DFT results

HSE06-D3(BJ)//r2SCAN+rVV10 gives the reaction O-H* + MoO2Cl2 → O-MoO2Cl* + HCl at a full inhibitor layer of butylphosphonic acid (bound by BuPO3H2 + OH* → PC4H10O3* + H2O; 4.5 per nm²) on hydroxylated monoclinic ZrO2(-111), with 4.5 bridging OH per nm² (1.33 nm² cell) (remark: not checked against measurements; from a constrained structure, not a true saddle; the reference layer relaxed to a lower form) a transition-state energy relative to the separated reactants of 2.93 eV, an activation barrier relative to the adsorbed state of 3.54 eV and a change in transition-state energy due to the inhibitor (inhibited − uninhibited, most favorable site on each) of 5.26 eV.
r2SCAN+rVV10 predicts that the reaction [S]* + Hf(NEtMe)4 → NEtMe* + [S]Hf(NEtMe)3* (Hf(NEtMe)4 = tetrakis(ethylmethylamido)hafnium) at a full inhibitor layer of butanethiol (bound by BuSH → C4H9* + S* + ½ H2; 2.7 per nm²) on W (110), bare (1.48 nm² of surface per supercell) (remark: not checked against measurements; an unconfirmed saddle) has a transition-state energy relative to the separated reactants of 0.69 eV and an activation barrier relative to the adsorbed state of 1.79 eV.
optB88-vdW//r2SCAN+rVV10 gives the reaction [C4H7O2]* + Mo(CO)6 → [C4H7O2]Mo(CO)5* + CO at a full inhibitor layer of butanoic acid (bound by nPrCOOH + OH* → C4H7O2* + H2O; 3.4 per nm²) on a-SiO2 with an OH site density of 4.1 sites/nm² (1.45 nm² of surface per supercell) (remark: not checked against measurements; an unconfirmed saddle; one patch of a glass that a learned potential made; the slab has a lower form) a transition-state energy relative to the separated reactants of 0.13 eV and an activation barrier relative to the adsorbed state of 0.87 eV.
r2SCAN+rVV10 gives the reaction Hf(NMe2)4 → Hf(NMe2)3* + NMe2* (Hf(NMe2)4 = tetrakis(dimethylamido)hafnium) at a full inhibitor layer of pyridine (bound by pyridine → C5H4N* + ½ H2; 4.6 per nm²) on Mo (110), bare (1.54 nm² of surface per supercell) (remark: not checked against measurements; a higher saddle may lie on the way) a transition-state energy relative to the separated reactants of 3.01 eV, an activation barrier relative to the adsorbed state of 3.71 eV and a change in transition-state energy due to the inhibitor (inhibited − uninhibited, most favorable site on each) of 6.21 eV.
optB88-vdW//r2SCAN+rVV10 predicts that the reaction O-H* + HfCp2Me2 → O-Hf(C5H5)Me2* + CpH (HfCp2Me2 = bis(cyclopentadienyl)dimethylhafnium) at a full inhibitor layer of (dimethylamino)trimethylsilane (bound by SiMe3(NMe2) + H* → SiC3H9* + C2H7N; 2.5 per nm²), less one molecule per cell, on amorphous HfO2 with 6.7 OH per nm² (1.19 nm² cell) (remark: not checked against measurements; from a constrained structure, not a true saddle; one patch of a glass that a learned potential made) has a transition-state energy relative to the separated reactants of 1.06 eV, an activation barrier relative to the adsorbed state of 2.34 eV and a change in transition-state energy due to the inhibitor (inhibited − uninhibited, most favorable site on each) of 1.15 eV.
rev-vdW-DF2//r2SCAN+rVV10 predicts that the reaction O-H* + HfCl4 → O-HfCl3* + HCl at a full inhibitor layer of (dimethylamino)trimethylsilane (bound by SiMe3(NMe2) + H* → SiC3H9* + C2H7N; 2.7 per nm²) on a-Al2O3 with an OH site density of 7.2 sites/nm² (1.11 nm² of surface per supercell) (remark: not checked against measurements; one patch of a glass that a learned potential made; the slab has a lower form) has a transition-state energy relative to the separated reactants of 0.17 eV, an activation barrier relative to the adsorbed state of 0.68 eV, a change in transition-state energy due to the inhibitor (inhibited − uninhibited, most favorable site on each) of 1.50 eV, a reaction energy from the separated reactants to the adsorbed products of 0.00 eV and a net reaction energy with reactants and products at infinite separation of 0.01 eV.
r2SCAN+rVV10 predicts that the reaction N-H* + MoO2Br2 → N-MoO2Br* + HBr at a full inhibitor layer of acetic acid (bound by AcOH + NH2* → C2H3O2* + NH3; 4.3 per nm²), less one molecule per cell, on a-Si3N4 surface bearing 4.3 NH2 groups and 4.3 NH groups per nm² (1.16 nm² of surface per supercell) (remark: not checked against measurements; its edge-sharing tetrahedra may be unusually reactive; one patch of a glass that a learned potential made; the slab has a lower form) has a transition-state energy relative to the separated reactants of -0.07 eV, an activation barrier relative to the adsorbed state of 1.27 eV, a change in transition-state energy due to the inhibitor (inhibited − uninhibited, most favorable site on each) of 0.75 eV, a reaction energy from the separated reactants to the adsorbed products of -0.36 eV and a net reaction energy with reactants and products at infinite separation of 0.00 eV.
optB88-vdW//r2SCAN+rVV10 predicts that the reaction [C5H7O2]* + Zr(NMe2)4 → NMe2* + [C5H7O2]Zr(NMe2)3* (Zr(NMe2)4 = tetrakis(dimethylamido)zirconium) at a full inhibitor layer of acetylacetone (enol) (bound by Hacac → C5H7O2* + ½ H2; 3.4 per nm²) on TiN (100), bare (1.78 nm² of surface per supercell) (remark: not checked against measurements; from a constrained structure, not a true saddle) has a transition-state energy relative to the separated reactants of 3.25 eV.
rev-vdW-DF2 on r2SCAN+rVV10 geometries predicts that the reaction Si-C + CH3OH → Si-OCH3 + H-C of one molecule with one Si-C bond in amorphous hydrogenated silicon carbonitride (a-SiCN:H) containing 39 at.% hydrogen (Si36N22C28H54 model) (for one representative 1.87 Å Si–C bond, attacked Si coordinated by 1 N and 3 C, leaving C by 2 H and 2 Si, at 105°, 113° and 117° to the breaking bond) (remark: barely checked against measurements; the glass is a bond-switching model; probably about 0.2 eV too low, to judge by coupled cluster on molecules) has a TS energy (relative to the isolated molecule and bare glass) of 2.37 eV and a reaction barrier measured from the molecule's most stable state beside the bond of 2.86 eV.
r2SCAN+rVV10 predicts that the reaction Hf(OtBu)4 → C16H35HfO4* + H* (by C-H scission; Hf(OtBu)4 = tetrakis(tert-butoxo)hafnium) at a full inhibitor layer of butanethiol (bound by BuSH → C4H9S* + ½ H2; 6.1 per nm²), less one molecule per cell, on Cu (111), bare (1.48 nm² of surface per supercell) (remark: not checked against measurements; a surface atom is drawn up, over an unknown barrier; an unconfirmed saddle) has a transition-state energy relative to the separated reactants of 1.84 eV, an activation barrier relative to the adsorbed state of 2.72 eV and a change in transition-state energy due to the inhibitor (inhibited − uninhibited, most favorable site on each) of 2.19 eV.
HSE06-D3(BJ)//r2SCAN+rVV10 predicts that the reaction O-H* + Ru(tmm)(CO)3 → O-Ru(CO)3(tmm·H)* (Ru(tmm)(CO)3 = tricarbonyl(trimethylenemethane)ruthenium) at a full inhibitor layer of (dimethylamino)trimethylsilane (bound by SiMe3(NMe2) + H* → SiC3H9* + C2H7N; 2.7 per nm²) on amorphous MoO3 with 4.1 × 10¹⁴ OH/cm² (model of Mo native oxide) (1.46 nm² of surface per supercell) (remark: not checked against measurements; a higher saddle may lie on the way; a surface atom is drawn up, over an unknown barrier; an unconfirmed saddle; one patch of a glass that a learned potential made) has a transition-state energy relative to the separated reactants of 1.25 eV, an activation barrier relative to the adsorbed state of 1.77 eV and a change in transition-state energy due to the inhibitor (inhibited − uninhibited, most favorable site on each) of 1.27 eV.
optB88-vdW//r2SCAN+rVV10 predicts that the reaction Hf(NEtMe)4 → C12H31HfN4* + H* (by C-H scission; Hf(NEtMe)4 = tetrakis(ethylmethylamido)hafnium) at a full inhibitor layer of aniline (bound by aniline → C6H6N* + ½ H2; 1.9 per nm²), less one molecule per cell, on Ru (0001), bare (1.57 nm² of surface per supercell) (remark: not checked against measurements) has a transition-state energy relative to the separated reactants of -1.78 eV, an activation barrier relative to the adsorbed state of 0.63 eV, a change in transition-state energy due to the inhibitor (inhibited − uninhibited, most favorable site on each) of 0.84 eV and a reaction energy from the separated reactants to the adsorbed products of -2.42 eV.